Simulation summary

Calculations on Ca6RhTe2 in P-62m with r2SCAN+rVV10 yield a G-modulus of 22.7 GPa, a Young's modulus (Y) of 56.4 GPa, a Poisson ratio of 0.24, a ρ of 3.73 g/cm³, a bulk modulus of elasticity of 36.6 GPa and an elastic anisotropy index Aᵁ of 0.26.
With r²SCAN, we obtain for Ba4La4Cu4O9(BO3)3 in Pmm2 a cell volume per atom of 14.4 Å3/atom.